First-principles data

Task: estimate the LDA result for Rh2Mg3 (space group P-3m1) (using the Rh2In3 cell parameters).
Answer: density of states within about 0.2 eV of the Fermi energy 0.445 states/eV per atom